First-principles data

sixth transition state in the aqueous cleavage of the Si-N bond of Si(NH2)2F-NHSiH3 (a cluster model of silicon nitride) by water (helped by HF), 3 further explicit waters, etchant at 1 mol/L, associative path; at this point: 2 H transfers by ωB97M-V/SMD//B3LYP-D4 → Wiberg bond order between the central Si and the leaving N 0.56, net atomic charge of the silicon centre from intrinsic atomic orbitals 1.81 e, q_IAO(leaving N) -1.09 e
second intermediate in the aqueous cleavage of the Si-O bond of Si(OH)3-OPO(OH)2 (a cluster model of phosphosilicate glass) by water (helped by H3PO4), 3 further explicit waters, etchant at 1 mol/L, associative path; at this point: adduct by ωB97M-V/SMD//B3LYP-D4 → Wiberg bond order between the central Si and the leaving O 0.48, net atomic charge of the silicon centre from intrinsic atomic orbitals 1.88 e, q_IAO(leaving O) -0.98 e
amorphous multicomponent oxide with In, Ga and Zn cations in a mole ratio of 2:1:2, 11 O atoms (those within 4 Å of the defect) at an O vacancy (charge +2; the missing O was bonded to 2 In, 1 Ga and 1 Zn; nearest metals Zn at 1.9 Å, Ga at 2.0 Å, In at 2.4 Å, In at 2.6 Å and Ga at 3.3 Å) by DFT-r2SCAN (remark: not checked against measurements; a learned potential made the glass; without the cell's charged background, about 0.2 eV higher per unit of positive charge) → average O 1s XPS binding-energy shift (initial-state approximation, referenced to the same atoms without the defect) 0.23 eV
gaseous TaCl2Br2, name: dibromodichlorotantalum by PBE0-D3(BJ)//ωB97X-D3(BJ) (remark: not checked against measurements) → vertical ionization energy 7.38 eV, adiabatic IP 7.00 eV, EA (vertical) 1.71 eV, adiabatic electron affinity (EA_a) 1.93 eV, negative-ion vertical detachment energy 2.32 eV
Ni single atom + V_S(top) + V_S(bottom), same column, in free-standing 1H-WS₂ monolayer, at the site where it adsorbs by r²SCAN+rVV10 → Ni Bader charge -0.02 e, Hirshfeld-partitioned spin magnetization on Ni 0.00 μB, N↑ − N↓ 0 μB, shortest Ni–W distance d_min 2.47 Å
O vacancy in a-InGaZnO₄ (quench rate 270 K/ps), 168-atom cell, configuration 5, Fermi energy at the conduction band edge, ½O₂ reference by HSE06 (relaxed in HSE06) (remark: a learned potential made the glass; not checked against measurements; corrected for the glass's own relaxation; a lower path may be missing) → formation energy of the most stable site plus percolation barrier for migration, charge +2 3.54 eV
two-atom system of uncharged K and Hg in free space, lowest electronic state identified by scalar-relativistic r²SCAN → energy difference ΔE between the second-lowest and lowest electronic configurations found at a separation of 0.3 Å 0.18 eV, energy difference ΔE between the second-lowest and lowest electronic configurations found at a separation of 0.35 Å 0.35 eV, energy difference ΔE between the second-lowest and lowest electronic configurations found at a separation of 0.4 Å 0.30 eV, energy difference ΔE between the second-lowest and lowest electronic configurations found at a separation of 0.45 Å 0.19 eV, energy difference ΔE between the second-lowest and lowest electronic configurations found at a separation of 0.5 Å 0.38 eV, energy difference ΔE between the second-lowest and lowest electronic configurations found at a separation of 0.6 Å 0.43 eV
lutetium-doped wurtzite GaN (16.7% of cation sites), Ga₄₀Lu₈N₄₈ SQS (one configuration), (0001) film strained biaxially by 0%, homogeneous +P to -P or reverse switching through the layered hexagonal structure by DFT-r2SCAN (remark: the same calculation in r2SCAN+rVV10 missed its lab check; real films switch at far lower fields) → ideal coercive field from the steepest point of the switching energy profile, forward 36.6 MV/cm, backward-switching intrinsic E_c, from the steepest gradient of the energy–polarization path 36.8 MV/cm
interstitial B at the (011) twin boundary in NiSi with the MnP structure, most favorable interstitial site, 1 solute per 0.66 nm² of boundary by DFT-r2SCAN (remark: not checked against measurements) → ΔE_seg (bulk interstitial reference in NiSi, negative = segregation favored) -0.50 eV
amorphous multicomponent oxide with In, Ga and Zn cations in a mole ratio of 1:1:4, O atom (bonded to 1 Ga and 3 Zn at 1.87 to 2.04 Å), quenched structure 1, no defects by LAK on r²SCAN geometries (remark: such values missed their lab check; a learned potential made the glass; the sign means little, as η is near 1) → NQCC C_Q for ¹⁷O 1.63 MHz
gaseous CHBrI2⁻, doublet, anion of: bromodiiodomethane by ωB97X-D3(BJ) → Hirshfeld spin population on the H atom 0.02, Hirshfeld spin population on the Br atom 0.09, lowest Hirshfeld spin population on a single I atom 0.10, most positive spin population of an individual iodine atom from Hirshfeld analysis 0.35
BaAl₂Si₂ (space group Cmcm), r2SCAN-relaxed structure, a < c < b by HSE06 + Boltzmann transport with a constant relaxation time (remark: the same calculation in r2SCAN missed its lab check on Hall coefficients for a constant mean free path) → ordinary Hall effect (OHE) coefficient in a weak a-axis magnetic field at 295 K (negative for electrons) 15.4 ×10⁻¹⁰ m³/C, ordinary Hall coefficient R_0 at 295 K in a weak field parallel to b (negative for electron-like carriers) -23.2 ×10⁻¹⁰ m³/C, normal Hall coefficient at 295 K in a weak magnetic field parallel to c (negative for n-type conduction) 1.51 ×10⁻¹⁰ m³/C, ordinary ⟨R_H⟩ (295 K, B → 0, orientation average) -2.10 ×10⁻¹⁰ m³/C
ZrIn3 (space group I4/mmm), r2SCAN structure by DFT-r2SCAN → (ρ₀λ)_a, constant mean free path 18.4 ×10⁻¹⁶ Ω m², ρ₀λ product along c (constant mean free path approximation) 40.5 ×10⁻¹⁶ Ω m², ρλ product (constant mean free path, from the direction-averaged conductivity) 22.5 ×10⁻¹⁶ Ω m²
amorphous SiO₂ on (-201) β-Ga₂O₃, Ga atom (bonded to 6 O at 1.87 to 2.12 Å; 2.5 Å into the β-Ga2O3 from the interface) in a stack by HSE06 ΔSCF (remark: atoms' shifts narrowly missed their lab check; one small model of the interface) → Ga 2p core-level shift (CLS) referenced to the mean binding energy within the β-phase Ga₂O₃ -0.15 eV
one N₂ molecule on free-standing nanoporous graphene (one C6 ring removed, 6 edge atoms each passivated by one H) by HSE06-D3(BJ) on r²SCAN+rVV10 geometries (remark: r2SCAN+rVV10 missed its lab check on the few such cases measured) → ΔE_ads in the physisorption well (negative when bound) -0.147 eV
two-atom system of uncharged K and Rh in free space, lowest electronic state found, positive when Rh carries the partial positive charge by scalar-relativistic r²SCAN → dipole moment at a separation of 2 Å -3.74 D, dipole moment at a separation of 2.2 Å -6.17 D
wurtzite-type GaN with magnesium substituted on 8.33% and germanium on 8.33% of the cation sites, fully relaxed, single Ga₄₀Mg₄Ge₄N₄₈ SQS by r²SCAN+rVV10 → cell volume normalised by the number of cation sites 22.79 Å3, axial ratio 1.627, u_avg (wurtzite internal parameter) 0.3773
HfO₂ (polar orthorhombic Pca2₁) doped with La on 6.25% of the cation sublattice and charge-balanced by vacancies on 1.56% of O sites, (001) film, in-plane biaxial strain -1%, a single quasi-random Hf₃₀La₂O₆₃ configuration by r²SCAN+rVV10 (remark: not checked against measurements) → mean static k value at fixed strain 21.2, through-thickness static dielectric constant at fixed strain 22.7, ε_∞ (mean) 4.72, static dielectric constant along the long a axis at fixed strain 19.0, static dielectric constant along b at fixed strain 22.0, static relative permittivity ε_r along the polar c-axis at constant strain 22.7
Re_Pt in free-standing monolayer 1T-PtSe₂ by r²SCAN+rVV10 (remark: a lower bound, as the guest's own compounds aren't counted; not checked against measurements) → formation enthalpy of the neutral defect, ΔH_f(q = 0), Pt-rich, Re chemical potential set by hcp Re 1.35 eV, formation enthalpy of the neutral defect, ΔH_f(q = 0), Se-rich, Re chemical potential set by hcp Re 0.29 eV
CH₂CCH₂* → CH₂C* + CH₂* on Ni-terminated δ-Ni₂Si(100) (b < a < c) by RPBE//rev-vdW-DF2 (remark: not checked against measurements) → energy of reaction with all species adsorbed separately 0.47 eV
gaseous IrMe, name: methyliridium by ωB97X-D3(BJ) → Ir–C interatomic distance 1.993 Å
Si(100)-p(2×2) (clean, buckled dimers), C atom (bonded to 2 H and C, and to Si of the surface; one of 2 alike) of intact adsorbed C2H4, areal coverage of 0.85 per square nanometer by HSE06 ΔSCF on r²SCAN+rVV10 geometries → BE(C 1s) relative to E_vac of the surface prior to adsorption (single-line experimental calibration) 288.87 eV
a free-standing (101) film of 5 cation layers cut from tetragonal (P42/nmc) HfO2, indexed on a 3.6 × 3.6 × 5.2 Å cell, in-plane lattice relaxed, with areas as cut, bare by LDA on r²SCAN+rVV10 geometries (remark: not checked against measurements; the film left that phase as it relaxed, and what it became depends on the search) → surface excess energy per unit area relative to the parent crystal, averaged over both sides 0.996 J/m^2, E − E(bulk monoclinic P21/c) 392.5 meV per cation, magnitude of the vacuum potential step across the slab 0.01 eV
a-SiO₂ slab carrying 1.4 free OH per nm² of surface, etch step (*O)3Si(OH) + HF(g) → (*O)2SiF(OH) + *OH (HF breaking the Si-O back bond), reaction site: Si, initial bonds to O: 1.62, 1.64, 1.64 and 1.66 Å, bond broken: 1.64 Å, cell area: 1.45 nm² by HSE06-D3(BJ)//r²SCAN+rVV10 (remark: not checked against measurements; one patch of a glass that a learned potential made; one site of one small amorphous model; the surface is metastable, as it has a lower form) → energy of reaction (infinitely separated reactants to product) 0.04 eV, E(product) − E(separated reactants) at the best site found -2.21 eV
V_O with added N near the a-SiO₂/a-InGaZnO₄ interface, within non-crystalline InGaZnO₄, 1.3 Å from interface no. 1 by DFT-r2SCAN (remark: one site in one model; a lower structure may be missing; the passivant doesn't stay bonded at the defect; includes a wider rearrangement of the stack; an unsure charge correction; not checked against measurements) → binding energy of N relative to a free N atom (positive if bound), Fermi level at the VBM of amorphous InGaZnO₄ 3.17 eV
first transition state in the aqueous cleavage of the Si-N bond of Si(OSiH3)3-NHSiH3 (a cluster model of silicon oxynitride) by F⁻, 3 further explicit waters, etchant at 1 mol/L, associative path; at this point: Si-O forms and H transfer by B3LYP-D4/C-PCM → r(Si–N_leaving) 1.710 Å, absolute value of the imaginary frequency 88 cm^-1, forming Si–O bond distance 2.192 Å, forming bond–leaving group bond angle 83 deg
gas-phase reaction Hf(CH3)2Cp2 + SiF(OH)(OSiH3)2 → Hf(OSiF(OSiH3)2)(CH3)2Cp + CpH, second reactant: a molecular model of a silanol beside a fluoride; surface modeled: silica by ωB97X-D3(BJ) → activation entropy ΔS‡ at 298 K and 1 bar for the singlet pathway from isolated reactants -215.6 J/(mol K), zero-point energy of the singlet transition state relative to the separated reactants -10.4 kJ/mol
amorphous SiCN:H with a hydrogen content of 39 at.% (simulation cell Si₃₆N₂₂C₂₈H₅₄), reaction Si-C + H2S → Si-SH + H-C of one molecule with one Si-C bond, for one 1.92 Å Si–C bond selected for low transition-state energy, attacked Si coordinated by 2 N and 2 C, leaving C by 1 H and 3 Si, at 93°, 102° and 146° to the breaking bond by r²SCAN+rVV10 (remark: the glass is a bond-switching model) → zero-point energy correction to the pre-reaction complex energy (relative to the free gas and the empty glass) 0.04 eV, zero-point energy correction to the reaction energy (relative to the free gas and the empty glass) 0.18 eV
OH-covered anatase TiO₂(001) with 4.7 nm⁻² on-top OH, after one-for-one Br-for-OH exchange of 1.6 OH nm⁻², reaction OH(surface) + HBr(g) → Br(surface) + H2O(g), simulation cell with a 1.28 nm² cross-section parallel to the surface by rev-vdW-DF2//r²SCAN+rVV10 (remark: not checked against measurements; a rebuilt layer, which a real surface needn't reach) → mean ΔE_rxn from zero up to this coverage -0.09 eV, ΔE_r averaged over the coverage interval starting at 0.8 nm⁻² and ending at this coverage -0.09 eV
F occupying the oxygen site in amorphous 3:2:1 In-Ga-Zn oxide, O site, d(O–Ga) = 1.98, 2.11 Å and d(O–In) = 2.12, 2.19 Å in the pristine structure by DFT-r2SCAN (remark: a learned potential made the glass; not checked against measurements; one site in one model; in a larger cell the conduction band may take its electrons) → (-1/+1) CTL below the CBM -1.07 eV
clean TiN(100) surface, reaction [C6H13S]* + MoO2Cl2 → Cl* + [C6H13S]MoO2Cl at a full inhibitor layer of hexanethiol (bound by HexSH → C6H13S* + ½ H2; 5.6 per nm²), cell footprint 1.78 nm² by optB88-vdW//r²SCAN+rVV10 (remark: not checked against measurements; other bonds change too) → reaction energy from the separated reactants to the separated products 1.43 eV
amorphous Ga-Zn oxide (Ga:Zn = 1:5), O atom (bonded to 1 Ga and 3 Zn at 1.83 to 2.18 Å), defect-free, quenched sample 1 by DFT-r2SCAN (remark: such values missed their lab check; a learned potential made the glass) → NQCC C_Q for ¹⁷O -2.95 MHz, η_Q 0.34